Simulation summary

We ran PBE0 on a P atom occupying a S lattice site (P_S) (3-fold site) in monoclinic Sr2MgB2S6 in C2/m, #12 (1 of 18 replaced) and found that its theoretical largest spacing between adjacent energy levels near the Fermi level is 2.445 eV, its theoretical electronic gap between occupied and empty levels is 2.445 eV, its net spin magnetization integrated over the cell is 1 μB and its maximum local spin moment is 0.186 μB.

When a (11-20)-oriented surface of rhombohedral zinc germanium nitride in R3m, #160 (film thickness 9.7 Å) is calculated with vdW-DF2 (remark: doubtful: it includes the strain energy of another functional's geometry), the specific surface energy is 1.1 J/m^2.

When a neutral Se vacancy (site 1 of 2) in W2SSe2Te in P3m1 (24-atom cell, from the pure elements) is calculated with r2SCAN+D3(BJ), the formation enthalpy is 3.2 eV.

We ran GFN1-xTB (tight binding) on a neutral H interstitial in W4SSe7 in P3m1 (36-atom cell) and found that its theoretical largest spacing between adjacent energy levels near the Fermi level is 0.544 eV and its theoretical electronic gap between occupied and empty levels is 0.000 eV.